First-principles data

| formula | case | method | remark | result |
|---|---|---|---|---|
| bare (100) face of TiN | reaction [C2H5O]* + Ru(chd)(CO)3 → [C2H5O]Ru(chd)(CO)2* + CO (Ru(chd)(CO)3 = tricarbonyl(1,3-cyclohexadiene)ruthenium) at a full inhibitor layer of ethanol (bound by EtOH → C2H5O* + ½ H2; 6.7 per nm²), less one molecule per cell,, 1.78 nm² cell, gas at 10 Pa | transition-state theory on r2SCAN+rVV10 | not checked against measurements; from a constrained structure, not a true saddle; with estimated vibrations | log10 of the prefactor of the reaction from the adsorbed state in s⁻¹ at 250 °C 11.3; log10 of the surface reaction rate constant relative to the adsorbed state, k in s⁻¹, T = 250 °C -23.0 |
| amorphous MoO3 with 4.1 OH per nm² (a model of molybdenum's native oxide) | reaction MoCl5 → MoCl4* + Cl* at a full inhibitor layer of butylphosphonic acid (bound by BuPO3H2 + OH* → PC4H10O3* + H2O; 3.4 per nm²), 1.46 nm² cell, gas at 10 Pa | transition-state theory on HSE06-D3(BJ)//r2SCAN+rVV10 | not checked against measurements; a lower path may exist; a structure isn't fully relaxed; from a constrained structure, not a true saddle; its electronic state is in doubt; may be too low, as electrons probably enter the slab's coarsely sampled conduction band; one patch of a glass that a learned potential made; with estimated vibrations | log10 of the surface reaction rate constant relative to the adsorbed state, k in s⁻¹, T = 400 °C 9.0 |
| Ru (0001), bare | bis(ethylcyclopentadienyl)ruthenium adsorbed on a full inhibitor layer of butyltrihydroxysilane (bound by Si(nBu)(OH)3 → SiC4H11O3* + ½ H2; 5.1 per nm²), 1.57 nm² cell | r2SCAN+rVV10 | - | interatomic distance of the closest molecule–inhibitor hydrogen–hydrogen pair 2.30 Å; height of the precursor's Ru relative to the undisturbed layer's topmost non-H atom 2.4 Å; q_Bader of the adsorbed molecule 0.01 e |
| hydroxylated m-ZrO₂(1̄11) surface (4.5 bridging OH/nm²) | reaction Ru(acac)2(CO)2 → Ru(acac)2(CO)* + CO (Ru(acac)2(CO)2 = bis(acetylacetonato)dicarbonylruthenium), 1.33 nm² cell | rev-vdW-DF2//r2SCAN+rVV10 | not checked against measurements | E(adsorbed products) − E(separated reactants) -0.33 eV; energy of the separated products relative to the separated reactants 0.19 eV; E(separated products) − E(separated reactants), with the surface annealed -0.04 eV; by-product desorption energy 0.52 eV |
| amorphous Al2O3 with 7.2 OH per nm² | MoCl5 adsorbed on a full inhibitor layer of benzoic acid (bound by PhCOOH + OH* → C7H5O2* + H2O; 4.5 per nm²), less one molecule per cell,, 1.11 nm² cell | optB88-vdW//r2SCAN+rVV10 | not checked against measurements; one patch of a glass that a learned potential made; the slab has a lower form | molecular ΔE_ads (negative for binding) -0.97 eV |
| Cu (110), bare | reaction C4H9S* → C4H8 + SH* at a full inhibitor layer of butanethiol (bound by BuSH → C4H9S* + ½ H2; 5.6 per nm²), 1.08 nm² cell | r2SCAN+rVV10 | a surface atom is also pulled from its site; other bonds change too | H–S bond length of the newly formed bond in the product 1.35 Å |
| (0001) facet of hexagonal La₂O₃ bearing 10.0 hydroxyl (OH) groups per square nanometer | tetrakis(dimethylamido)hafnium adsorbed on a full inhibitor layer of aniline (bound by aniline + OH* → C6H6N* + H2O; 3.3 per nm²), less one molecule per cell,, 1.20 nm² cell | transition-state theory on optB88-vdW//r2SCAN+rVV10 | not checked against measurements; the slab has a lower form; the surface has many forms, and lower ones may exist; with estimated vibrations | Arrhenius activation energy of molecular desorption at 250 °C 1.04 eV; base-10 logarithm of the rate constant for desorption of the intact molecule in s⁻¹ at 150 °C 6.7; base-10 logarithm of the rate constant for desorption of the intact molecule in s⁻¹ at 250 °C 9.1; base-10 logarithm of the rate constant for desorption of the intact molecule in s⁻¹ at 350 °C 10.7 |
| methylated amorphous SiO2 (a model of SiOCH), with 2.8 Si-CH3 and 1.4 OH per nm² | triisobutylaluminium adsorbed on a full inhibitor layer of (dimethylamino)trimethylsilane (bound by SiMe3(NMe2) + H* → SiC3H9* + C2H7N; 0.7 per nm²), 1.45 nm² cell, gas at 10 Pa | transition-state theory on r2SCAN+rVV10 | not checked against measurements; one patch of a glass that a learned potential made; the slab may have a lower form; with estimated vibrations | log10(equilibrium coverage) of the molecularly adsorbed species at 250 °C, as a fraction of sites and with reactions neglected -8.3 |
| W (110), bare | reaction [C4H10O3P]H* + MoF6 → [C4H10O3P]MoF5* + HF at a full inhibitor layer of butylphosphonic acid (bound by BuPO3H2 → PC4H10O3* + ½ H2; 5.4 per nm²), 1.48 nm² cell | optB88-vdW//r2SCAN+rVV10 | not checked against measurements; an unconfirmed saddle; its electronic state is in doubt | ΔE‡ relative to the separated reactants -0.80 eV |
| rutile SnO₂(110), hydroxylated (terminal OH: 4.7 nm⁻², bridging OH: 4.7 nm⁻²) | reaction O-H* + MoOCl4 → O-MoOCl3* + HCl, 1.29 nm² cell, gas at 10 Pa | transition-state theory on HSE06-D3(BJ)//r2SCAN+rVV10 | not checked against measurements; a lower, reacted state exists; other bonds change too; sensitive to the slab's thickness | Arrhenius-form activation energy for release of the gaseous product from the surface at 250 °C 0.43 eV; base-10 logarithm of the product desorption rate constant in s⁻¹ at 250 °C 10.5 |
| aminated m-HfO₂(001) (3.8 μ-NH₂ and 3.8 μ-OH per nm²) | reaction N-H* + MoO2Cl2 → N-MoO2Cl* + HCl at a full inhibitor layer of aniline (bound by aniline + NH2* → C6H6N* + NH3; 3.8 per nm²), less one molecule per cell,, 1.06 nm² cell | ωB97M-V//r2SCAN+rVV10 | not checked against measurements; the slab has a lower form | E(adsorbed products) − E(separated reactants) -1.38 eV; energy of the separated products relative to the separated reactants -0.73 eV |
| bare Pt(111) | reaction Ru(EtCp)(NC4H4) → Ru(NC4H4)* + EtCp* (Ru(EtCp)(NC4H4) = (ethylcyclopentadienyl)(pyrrolyl)ruthenium), 1.07 nm² cell, gas at 10 Pa | transition-state theory on rev-vdW-DF2//r2SCAN+rVV10 | this method missed its lab check on sticking probabilities; a lower, reacted state exists; crowded by its periodic images; its electronic state is in doubt; with estimated vibrations | log10 of the surface reaction rate constant relative to the adsorbed state, k in s⁻¹, T = 250 °C 4.4 |
| β-Si3N4(0001) with 6.0 OH and 6.0 NH per nm² | reaction O-H* + Mo(PhEt)2 → O-Mo(PhEt)(PhEt·H)* (Mo(PhEt)2 = bis(ethylbenzene)molybdenum), 1.50 nm² cell | rev-vdW-DF2//r2SCAN+rVV10 | r2SCAN+rVV10 missed its lab check on barriers; a lower path may exist; the slab has a lower form | reaction barrier from the adsorbed state 1.44 eV; ΔE‡ relative to the separated reactants 0.65 eV |
| bare (110) face of NiAl | reaction Hf(OtBu)4 → Hf(OtBu)3* + OtBu* (Hf(OtBu)4 = tetrakis(tert-butoxo)hafnium), 0.92 nm² cell | RPBE//r2SCAN+rVV10 | not checked against measurements | E(adsorbed products) − E(separated reactants) 3.67 eV |
| Si(110) covered by a monolayer of hydrogen (one atom bound to each uppermost Si) | tricarbonyl(trimethylenemethane)ruthenium adsorbed, 1.25 nm² cell | optB88-vdW//r2SCAN+rVV10 | not checked against measurements | molecular ΔE_ads (negative for binding) -0.50 eV |
| wurtzite CoO(0001) with 5.7 bridging OH per nm² (a model of cobalt's native oxide) | reaction Ru(tmm)(CO)3 → C7H5O3Ru* + H* (by C-H scission, and then H2O leaves to the gas; Ru(tmm)(CO)3 = tricarbonyl(trimethylenemethane)ruthenium) at a full inhibitor layer of aniline (bound by aniline + OH* → C6H6N* + H2O; 3.6 per nm²), 1.40 nm² cell | r2SCAN+rVV10 | not checked against measurements; other bonds change too | E(adsorbed products) − E(separated reactants) 1.00 eV |
| Co (0001), bare | dicarbonyl(cyclopentadienyl)cobalt adsorbed on a full inhibitor layer of aniline (bound by aniline → C6H6N* + ½ H2; 2.0 per nm²), less one molecule per cell,, 1.47 nm² cell, gas at 10 Pa | transition-state theory on optB88-vdW//r2SCAN+rVV10 | not checked against measurements; with estimated vibrations | log10(equilibrium coverage) of the molecularly adsorbed species at 250 °C, as a fraction of sites and with reactions neglected 0.0 |
| Mo (110), bare | H2 adsorbed on a full inhibitor layer of butanoic acid (bound by nPrCOOH → C4H7O* + O* + ½ H2; 3.9 per nm²), 1.54 nm² cell | r2SCAN+rVV10 | this method missed its lab check on layers' densities and losses | molecular ΔE_ads (negative for binding) -0.06 eV |
| distorted cubic TaN(100), bare | reaction Ru(EtCp)(dmpd) → C14H19Ru* + H* (by C-H scission, with the H going to the surface's N; Ru(EtCp)(dmpd) = (2,4-dimethylpentadienyl)(ethylcyclopentadienyl)ruthenium), 1.54 nm² cell | rev-vdW-DF2//r2SCAN+rVV10 | r2SCAN+rVV10 missed its lab check on barriers; a higher saddle may lie on the way; a structure isn't fully relaxed; crowded by its periodic images; its electronic state is in doubt; the adsorbed molecule has a nearly broken bond; the ideal slab's distortion is peculiar to this cell | reaction barrier from the adsorbed state 1.95 eV |
| disordered RuO₂ on Ru(0001) with an OH density of 3.8 nm⁻² (ruthenium native-oxide model) | reaction Ru(tmm)(CO)3 → Ru(tmm)(CO)2* + CO (Ru(tmm)(CO)3 = tricarbonyl(trimethylenemethane)ruthenium) at a full inhibitor layer of 3-hexyne (bound by hexyne → C6H10*; 0.6 per nm²), 1.57 nm² cell, gas at 10 Pa | transition-state theory on optB88-vdW//r2SCAN+rVV10 | not checked against measurements; a spectator ligand has slipped on or left its metal; from a constrained structure, not a true saddle; its electronic state is in doubt; one patch of a glass that a learned potential made; the true top may be higher; with estimated vibrations | log10 of the surface reaction rate constant relative to the adsorbed state, k in s⁻¹, T = 250 °C -0.7; log10 of the reactive uptake coefficient at 250 °C -9.1 |
| amorphous WO₃ with 4.1 OH/nm² (native-oxide model for W) after O-H* + MoO₂Br₂ → O-MoO₂Br* + HBr | H2 adsorbed, 1.46 nm² cell | transition-state theory on HSE06-D3(BJ)//r2SCAN+rVV10 | not checked against measurements; one patch of a glass that a learned potential made | Arrhenius activation energy of molecular desorption at 250 °C 0.06 eV; base-10 logarithm of the rate constant for desorption of the intact molecule in s⁻¹ at 150 °C 11.9; base-10 logarithm of the rate constant for desorption of the intact molecule in s⁻¹ at 250 °C 12.0; base-10 logarithm of the rate constant for desorption of the intact molecule in s⁻¹ at 350 °C 12.1; base-10 logarithm of the rate constant for desorption of the intact molecule in s⁻¹ at 450 °C 12.2 |
| Si₀.₅Ge₀.₅(100) surface with each dimer's Si bearing OH and its Ge bearing H, on alternate sides of the dimer row | reaction O-H* + MoOCl4 → O-MoOCl3* + HCl, 1.22 nm² cell, gas at 10 Pa | transition-state theory on r2SCAN+rVV10 | this method missed its lab check on sticking probabilities; an electron probably moves on adsorption; one random arrangement of the alloy | Arrhenius E_a of the reaction from the adsorbed state at 250 °C 0.76 eV; log10 of the prefactor of the reaction from the adsorbed state in s⁻¹ at 250 °C 11.9; log10 of the surface reaction rate constant relative to the adsorbed state, k in s⁻¹, T = 250 °C 4.6 |
| amorphous Si2N2O with 1.7 NH2, 3.4 OH and 3.4 NH per nm² | reaction N-H* + Hf(NMe2)4 → N-Hf(NMe2)3* + HNMe2 (Hf(NMe2)4 = tetrakis(dimethylamido)hafnium) at a full inhibitor layer of (dimethylamino)trimethylsilane (bound by SiMe3(NMe2) + H* → SiC3H9* + C2H7N; 2.5 per nm²), less one molecule per cell,, 1.18 nm² cell | r2SCAN+rVV10 | not checked against measurements; its edge-sharing tetrahedra may be unusually reactive; one patch of a glass that a learned potential made; the slab has a lower form | ΔE‡ relative to the separated reactants 0.39 eV; reaction barrier from the adsorbed state 1.23 eV; ΔE_TS, inhibited minus uninhibited surface, each at its best site 1.53 eV; E(adsorbed products) − E(separated reactants) -0.27 eV; energy of the separated products relative to the separated reactants -0.47 eV |